HSE gives MnGe2O6 in Pnnm, no. 58 a largest atomic moment of 2.57 μB, a magnetisation of 0.00 T and a lead of parallel spins over the best other order of -3 meV per magnetic atom.
r²SCAN+U gives CuPdPt2O7 (copper palladium platinum oxide) in Cmmm, no. 65 a largest atomic moment of 0.63 μB, a magnetisation of 0.00 T and a lead of parallel spins over the best other order of -16 meV per magnetic atom.